Within r²SCAN, an In atom (with a share of the trapped electrons; neighbours O at 2.10, 2.17, 2.25, 2.28 and 2.37 Å; nearest metal In at 2.94 Å; 5.31 Å from the defect) at interstitial H (charge -1; as a hydroxyl; nearest metals In at 2.5 Å, In at 2.5 Å, In at 2.6 Å, In at 2.8 Å and In at 2.8 Å) in am-In2O3 (remark: a learned potential made the glass; it may ionize in a larger cell; metals trap two of the electrons, and in HSE06 such forms are almost never as stable as charge +1; includes a lasting rearrangement of the glass) is found to have an additional s electron count in the atom's sphere compared with its defect-free value of 0.07.
Within PBEsol on HSE06 geometries, In on Hf's site next to a vacancy of O in monoclinic HfO2 [P21/c] (charge 0, spin 1/2, on the O site with 3 Hf at a mean 2.08 Å, about C1 symmetry, nucleus: Hf with 6 O at 2.03 to 2.16 Å, 3.86 Å from the atom with the most spin) (remark: this charge is never the stable one) is found to have an integrated spin magnetization in the atom's Voronoi volume of 0.114 electrons.
Within optB88-vdW//rev-vdW-DF2, the reaction Mo(NH2)F* → Mo(HF)(NH)* on Mo/N-terminated β-Mo2N(001) (remark: this method puts whole depositions too far uphill) is found to have a ΔE_rxn (species adsorbed separately) of 2.18 eV.
Within DD-PBE0, interstitial F in amorphous In-Ga-Zn oxide (In:Ga:Zn = 3:1:2) (at a site where it rests at charge -1 as a fluoride ion, with F bonded to Ga at 2.22 Å, In at 2.28 Å, In at 2.44 Å, Fermi level at the conduction band minimum, against ½F2) (remark: a learned potential made the glass; not checked against measurements; one site in one model; includes a lasting rearrangement of the glass) is found to have an E_form, charge state -1 of -3.60 eV.
Within PBEsol at r2SCAN's lattice, Al on Ga's site next to a vacancy of O in InGaZnO4 [P2/m] (Ga and Zn ordered in rows, charge +2, C1 symmetry) (remark: the structure may be metastable in r2SCAN) is found to have a mean Al–O distance (defect Al to 3 O neighbours) of 1.765 Å.
A Ga atom (bonded to 5 O at 1.90 to 1.97 Å) in amorphous indium gallium zinc oxide with an atomic ratio of In:Ga:Zn = 2:3:1 (non-defective cell, melt-quench realization 1) was studied in HSE06 on r2SCAN geometries (remark: such values missed their lab check; a learned potential made the glass), where its nuclear quadrupole coupling constant C_Q of ⁷¹Ga equals -14.1 MHz.
Within r2SCAN+SOC + Boltzmann transport with a constant relaxation time, W3CoB3 [Cmcm] (r2SCAN structure, axes a < b < c) (remark: the same calculation in r2SCAN missed its lab check on Hall coefficients for a constant mean free path; the mean Hall coefficient's sign depends on the scattering that is assumed) is found to have a low-field Hall coefficient R0 for H ∥ a at T = 295 K of 9.51 ×10⁻¹⁰ m³/C, an ordinary RH (B ∥ b, B → 0, 295 K) of 1.58 ×10⁻¹⁰ m³/C, an ordinary Hall resistivity per unit field ρH/B at 295 K for weak B along c (negative for electron-like conduction) of -6.01 ×10⁻¹⁰ m³/C and an ordinary Hall coefficient R0 in the weak-field limit at 295 K, averaged over directions (negative for electron-like carriers) of 1.69 ×10⁻¹⁰ m³/C.
Within PBEsol ΔSCF on r2SCAN geometries, the F_i-S_Si associate in silicon (charge +1, atom: Si with 1 S at 2.30 Å and 3 Si at 2.34 to 2.37 Å, 2.3 Å from the defect) (remark: such values missed their lab check; one k-point can split like atoms by about 0.3 eV; the frozen core may make Si's shifts 10 to 20% too large) is found to have a ΔBE(Si 2p) vs. defect-free bulk of 0.94 eV.